Calculated properties

Q: What does DFT (r2SCAN) give for ErHg2 (P6/mmm)?
A: The ρ is 13.60 g/cm^3, the formation energy with respect to competing phases is 22 meV per atom and the N(E_F) is 0.54 per eV per atom.

Task: estimate the r2SCAN+rVV10 result for silver magnesium cadmium telluride (Ag2Mg2CdTe4) (C2/m).
Answer: ρ 6.02 g/cm^3, formation energy with respect to competing phases 90 meV per atom and cohesion energy 2.88 eV/atom

Q: What does r2SCAN+rVV10 give for NaPd2Se3 (P-3m1)?
A: The ρ is 5.95 g/cm^3, the formation energy with respect to competing phases is 7 meV per atom and the cohesion energy is 3.60 eV/atom.

Measurements on SnSe (Pnma) find a density of 6.2 g/cm³ and a cohesive energy of 619 kJ/mol (heats of formation).
Task: estimate the r2SCAN+rVV10 result for rock-salt tin selenide (Fm-3m).
Answer: ρ 6.12 g/cm^3, cohesion energy 3.50 eV/atom and N(E_F) 0.013 per eV per atom

Task: estimate the DFT (r2SCAN) result for Co3GeSi5 (Cmce).
Answer: ρ 5.66 g/cm^3, formation energy with respect to competing phases 55 meV per atom, cohesion energy 4.91 eV/atom and N(E_F) 0.30 per eV per atom

Q: What does DFT (r2SCAN) give for copper iron indium selenide (CuFe2InSe4) (I-42m)?
A: The ρ is 5.36 g/cm^3, the formation energy with respect to competing phases is 55 meV per atom and the cohesion energy is 3.65 eV/atom.

Q: What does r2SCAN+rVV10 give for HgAsP (I212121)?
A: The ρ is 7.18 g/cm^3, the formation energy with respect to competing phases is 51 meV per atom, the cohesion energy is 2.40 eV/atom and the N(E_F) is 0.08 per eV per atom.

Task: estimate the r2SCAN+rVV10 result for HfZrCl8 (Cc).
Answer: ρ 3.50 g/cm^3, formation energy with respect to competing phases 42 meV per atom and cohesion energy 4.44 eV/atom

Task: estimate the DFT (r2SCAN) result for CdCuTlSiS4 (P31).
Answer: ρ 5.00 g/cm^3, formation energy with respect to competing phases 34 meV per atom and cohesion energy 3.59 eV/atom

Q: What does r2SCAN+rVV10 give for double perovskite BiKCs2F6?
A: The ρ is 4.85 g/cm^3, the formation energy with respect to competing phases is 6 meV per atom and the cohesion energy is 3.93 eV/atom.

Task: estimate the DFT (r2SCAN) result for Sc3Ag2AsTe4 (R-3m).
Answer: ρ 6.19 g/cm^3, formation energy with respect to competing phases 28 meV per atom, cohesion energy 4.02 eV/atom and N(E_F) 0.04 per eV per atom

Q: What does DFT (r2SCAN) give for platinum tin oxide (PtSnO4) (I4/m)?
A: The ρ is 4.76 g/cm^3, the formation energy with respect to competing phases is 81 meV per atom and the cohesion energy is 4.55 eV/atom.

Task: estimate the DFT (r2SCAN) result for lead lanthanum telluride (PbLa2Te4) (I-42d).
Answer: ρ 7.07 g/cm^3, formation energy with respect to competing phases 41 meV per atom and cohesion energy 4.27 eV/atom

As measured, ZnSiO3 (ilmenite, R-3) has a density of 5.253 g/cm³ (X-ray density, powder X-ray diffraction).
Task: estimate the DFT (r2SCAN) result for clinopyroxene zinc metasilicate.
Answer: ρ 4.24 g/cm^3, formation energy with respect to competing phases 28 meV per atom and cohesion energy 5.40 eV/atom

Q: What does DFT (r2SCAN) give for LaSbSiO6 (P6322)?
A: The ρ is 5.63 g/cm^3, the formation energy with respect to competing phases is 28 meV per atom and the cohesion energy is 5.83 eV/atom.

Task: estimate the DFT (r2SCAN) result for vanadium cobalt germanide (VCoGe) (Pnma).
Answer: ρ 7.79 g/cm^3, formation energy with respect to competing phases 97 meV per atom, cohesion energy 4.70 eV/atom and N(E_F) 0.25 per eV per atom